{"compound": "non-crystalline InGaZnO4", "system": "O atom (bonded to 2 In and 1 Ga; 2.76 Å from the defect) at interstitial H (charge -1; as H on metal; nearest metals Zn at 1.7 Å, Ga at 1.9 Å, In at 3.0 Å, In at 3.3 Å and Zn at 3.4 Å)", "method": "HSE06 on r²SCAN geometries", "remark": "such values missed their lab check; a learned potential made the glass; usually not the lowest form at this charge", "quadrupole coupling C_Q of ¹⁷O [MHz]": 5.40}